When zirconium tritelluride [P2₁/m] (r2SCAN-optimized geometry with lattice parameters b < a < c) is calculated with r²SCAN+SOC + Boltzmann transport with a constant relaxation time (remark: the same calculation in r2SCAN missed its lab check on Hall coefficients for a constant mean free path; without dispersion, so weakly bound layers or chains may lie too far apart; a component's sign depends on the scattering that is assumed; so anisotropic that a polycrystal's value can lie far from the mean; numerically unsure, as it hardly conducts in one direction), the ordinary Hall coefficient R_0 in the weak-field limit at 295 K, averaged over directions (negative for electron-like carriers) is 0.390 ×10⁻¹⁰ m³/C.
We ran ωB97M(2)//PBE0-D3(BJ) on the gas-phase reaction BiH2(vinyl) → BiH + C2H4 (remark: not checked against measurements; the products need a change of spin) and found that its one-step enthalpic barrier at 298 K is 121.0 kJ mol⁻¹.
We ran DD-PBE0 on interstitial Cl in amorphous InGaZnO4 (cooled at 3 K/ps) (at a site where it rests at charge -1 as a chloride ion, with Cl bonded to Zn at 2.29 Å, Zn at 2.46 Å, Fermi level at the conduction band minimum, against ½Cl2) (remark: a learned potential made the glass; not checked against measurements; one site in one model) and found that its formation energy at charge -1 is -1.40 eV.
We ran transition-state theory on r²SCAN+rVV10 on the reaction O-H* + Mo(PhEt)2 → O-Mo(PhEt)(PhEt·H)* (Mo(PhEt)2 = bis(ethylbenzene)molybdenum) at a full inhibitor layer of butylphosphonic acid (bound by BuPO3H2 + OH* → PC4H10O3* + H2O; 3.4 per nm²), less one molecule per cell, on amorphous SiO₂ with 4.1 OH/nm² (1.45 nm² periodic slab, gas held at 10 Pa) (remark: not checked against measurements; a spectator ligand has slipped on or left its metal; an unconfirmed saddle; one patch of a glass that a learned potential made; the slab has a lower form; with estimated vibrations) and found that its Arrhenius activation energy referenced to the adsorbed state at 250 °C is 2.97 eV, its log10 of the frequency factor for reaction of the adsorbed molecule in s⁻¹ at 250 °C is 12.7, its log10 of the surface reaction rate constant relative to the adsorbed state, k in s⁻¹, T = 250 °C is -15.8, its lg(k_rev/s⁻¹), T = 250 °C is -5.1 and its log10 of the reactive sticking probability at 250 °C is -26.9.